First-principles data

crystal & space group & case & functional & remark & result \\
\hline
Cr6MnFe & P4/mmm & Pt substituting for Fe, 1 in 4 & DFT-r2SCAN & doubtful: the cells may be in different spin or electronic states, so their differences needn't come from the stated change & electronic density of states near the Fermi level (within about 0.4 eV) 0.540 states/eV per atom; spin polarization P close to the Fermi level 18.82 %; total magnetic moment per cell 8.347 μB \\
cubic Al$_2$Pd & #225 & substitutional Sb on the Pd site, 1-in-16 replacement & OFR2 & doubtful & electronic density of states near the Fermi level (within about 0.4 eV) 0.348 states/eV per atom \\
tetragonal RuCa$_6$O$_8$ & #139 & neutral O vacancy (5-fold site), 30-atom host supercell & DFT-HSE06 & doubtful: the average over energy may be far from the value at the Fermi level itself, and can even change the other way & electronic density of states near the Fermi level (within about 0.4 eV) 0.025 states/eV per atom; spin polarization P close to the Fermi level -99.68 % \\
monoclinic Al$_5$Mo & #15 & substitutional Si on the Mo site, 1-in-6 replacement & DFT-PBEsol & - & electronic density of states near the Fermi level (within about 0.4 eV) 0.352 states/eV per atom \\
orthorhombic dicalcium cuprate (Ca$_2$CuO$_3$) & #71 & substitutional Zr on the Ca site, 1-in-10 replacement & DFT-HSE06 & - & electronic density of states near the Fermi level (within about 0.4 eV) 0.136 states/eV per atom \\
tetragonal NiCo$_2$W & #123 & neutral antisite W on the Ni sublattice, 32-atom host supercell & vdW-DF3-opt2 & - & electronic density of states near the Fermi level (within about 0.4 eV) 0.806 states/eV per atom \\
MoSi2-type Ti2Pd & I4/mmm & - & r²SCAN+SOC & - & electronic density of states near the Fermi level (within about 0.4 eV) 0.692 states/eV per atom \\
Ti5Ru6Zn & C2/m & Nb substituting for Ti (site 2 of 3), 1 in 10 & DFT-HSE06 & - & electronic density of states near the Fermi level (within about 0.4 eV) 0.313 states/eV per atom \\
trigonal In$_5$BN$_3$P$_3$ & #156 & substitutional Mg on the In site (site 4 of 5), 5% Mg doping & DFT-PBEsol & - & electronic density of states near the Fermi level (within about 0.4 eV) 0.082 states/eV per atom \\
L12 Co$_3$Ta & - & - & DFT-r2SCAN & - & electronic density of states near the Fermi level (within about 0.4 eV) 0.934 states/eV per atom \\
tetragonal CuNi$_2$Pt$_4$Co & #99 & substitutional Pd on the Ni site (site 2 of 2), 25% Pd doping & DFT (LDA) & - & electronic density of states near the Fermi level (within about 0.4 eV) 1.319 states/eV per atom; spin polarization P close to the Fermi level -24.87 %; total magnetic moment per cell 7.495 μB; maximum local spin moment 1.798 μB \\
tetragonal Pd$_9$Nb$_2$Sb & #123 & neutral antisite Pd on the Nb sublattice, 24-atom host supercell & DFT-HSE06 & - & electronic density of states near the Fermi level (within about 0.4 eV) 0.359 states/eV per atom \\
monoclinic LaCaN$_4$ & #5 & neutral N vacancy (site 1 of 2), 24-atom host supercell & DFT-r2SCAN & - & electronic density of states near the Fermi level (within about 0.4 eV) 0.414 states/eV per atom \\
monoclinic Sn$_4$Cu$_3$Ag$_9$ & #6 & neutral Ag vacancy (site 2 of 9), 32-atom host supercell & DFT-r2SCAN & doubtful: the k-mesh, or the interpolation on it, may be too coarse & electronic density of states near the Fermi level (within about 0.4 eV) 0.291 states/eV per atom \\
triclinic Ag$_2$RhSr$_5$ & #2 & - & DFT-PBEsol & - & electronic density of states near the Fermi level (within about 0.4 eV) 0.616 states/eV per atom \\
NbV4In & F-43m & neutral In vacancy, 24-atom cell & DFT-PBEsol & doubtful: the average over energy may be far from the value at the Fermi level itself, and can even change the other way & electronic density of states near the Fermi level (within about 0.4 eV) 1.314 states/eV per atom \\